Simulation summary

| formula | case | theory | remark | result |
|---|---|---|---|---|
| the reaction Si2H6* → SiH3SiH2* + H* on Ni/Si-terminated NiSi(010) (axes b < a < c) | - | r2SCAN+rVV10//rev-vdW-DF2 | the same calculation in rev-vdW-DF2 missed its lab check; an adsorbate has partly split; further bonds break past the saddle | forward activation barrier from the adsorbed reactant 0.29 eV |
| amorphous SiO2 with 4.1 OH per nm² | band of the twist of CH2 bonded to two C (mixed with the C-C stretch of CH2 bonded to C and N; rock of CH2 bonded to C and N; the lower in wavenumber of 2 such; one mode per cell) at the reacting site after the step O-H* + SiMe3(NC4H8) → O-SiMe2(NC4H8)* + CH4, 1.5 nm² cell | r2SCAN+rVV10 | one small patch, and a learned potential made the glass; the product may have lower forms | participation of the named motion in the band 22 % |